Q: What does PBE0-D3(BJ) give for the gas-phase reaction CoBr2 → CoBr + Br?
A: The Co-Br distance to the leaving ligand in the reactant is 2.216 Å, the total Wiberg-Mayer bond order to the leaving ligand is 0.74, the relaxed force constant of the bond that breaks is 219 N/m, the Bader charge on the leaving ligand in the reactant is -0.51 e and the electronic dissociation energy to unrelaxed fragments is 377 kJ/mol.